Calculated properties

## CdHgSSe [Pmm2]
LAK results
V/N: 29 Å³/atom

## CdPbAs2 [P-4m2], pressure: 8 GPa
PET-MAD-S 1.6 (machine-learned potential) results
remark: without LO-TO splitting
highest-frequency Γ mode without LO–TO splitting: 242 cm^-1

## YCu4Al8 [I4/mmm], +2% biaxial strain in the (100) plane
PBE results
DOS near EF (about ±0.4 eV): 0.288 states/eV per atom
ΔE vs. the undeformed cell: 6.928 meV per atom

## Cs2RbAsBr6 [Fm-3m], +0.5% biaxial strain in the (001) plane
PET-OMat-S (machine-learned potential) results
V/N: 42 Å³/atom

## cubic perovskite sodium tantalate, pressure: 16 GPa
r2SCAN+D3(BJ)-ATM+SOC results
calculated band-gap energy: 2.9 eV
experiment: NaTaO3 (Pnma) at ambient pressure: band gap 3.91 eV

## BaSnS2 [R-3m], fixed PbSnS2 cell
PBEsol results
lowest optical phonon frequency at Γ (imaginary shown as negative): 72.79 cm^-1

## HfNb3 [P2/m]
MACE-MPA-0 (machine-learned potential) results
remark: without LO-TO splitting
highest-frequency Γ mode without LO–TO splitting: 161 cm^-1

## TaVN2 [P-6m2], under biaxial strain of -2% in the (0001) plane
r²SCAN results
lowest optical phonon frequency at Γ (imaginary shown as negative): 232.2 cm^-1

## 4H-zinc sulfide, initial symmetry P63mc, configuration 2
r²SCAN results
calculated smallest valence-to-conduction band gap at the same k-point: 2.757 eV
experiment: band gap 3.85 eV (4H)

## In2PAs [F-43m]
GFN1-xTB (tight binding) results
Voigt–Reuss–Hill shear modulus: 17.98 GPa
aggregate Young's modulus Y (VRH): 49.03 GPa
ω_max(Γ) of the simulation cell: 325.9 cm^-1
ΔE vs. R3m order: 0.052 meV per atom
ν_VRH: 0.363
Vickers hardness HV from an empirical formula: 2.716 GPa

## CsKHfF6 [P3m1]
PBEsol results
remark: doubtful
mh* (harmonic average over directions): 8.761 m0

## Mn2PtPd [Pmmm]
PBE results
remark: not the ground state
formation energy from the elements: -0.3 eV/atom

## HfTiO4 (hafnium titanate) [I-4m2]
PET-OMAD-S (machine-learned potential) results
remark: without LO-TO splitting
highest-frequency Γ mode without LO–TO splitting: 672 cm^-1

## SrPbTiSnO6 [P4mm]
PBEsol results
remark: doubtful
mh* (harmonic average over directions): 1.361 m0

## PbAs2Sb2O9 [I4/mmm], pressure: 10 GPa
PBE results
V/N: 12 Å³/atom

## Hf3TaC4 [Pm-3m]
PBEsol results
cell parameter a: 4.558 Å
density: 13.41 g/cc
average nearest-neighbor distance ⟨dNN⟩: 2.279 Å